Calculated properties

According to HISS, O-site N near the a-Al2O3/a-InGaZn4O7 interface (within a-Al2O3, 2.3 Å beyond interface 1, first shell of 4 Al) (remark: one site in one model; a metastable level in HSE06; the same calculation in HSE06 missed its lab check) has a transition level above valence band of amorphous InGaZn4O7 (+1/0) of 2.15 eV.
According to hybrid DFT (HSE06), interstitial-type O defect near the boundary of non-crystalline HfO2 on non-crystalline InGaZn4O7 (layer: amorphous HfO2, distance from interface 1: 2.4 Å, bonded atoms: 3 Hf + 1 O (charge +2), 4 Hf (charge -2)) (remark: one site in one model; a metastable level; the defect moves or rebonds away from this site; its depth differs with its charge; this method missed its lab check) has a transition level above valence band of amorphous InGaZn4O7 (+2/+1) of 1.87 eV, a transition level below conduction band of amorphous InGaZn4O7 (+2/+1) of 0.60 eV, a transition level above valence band of amorphous HfO2 (+2/+1) of 1.69 eV and a transition level below conduction band of amorphous HfO2 (+2/+1) of 3.86 eV.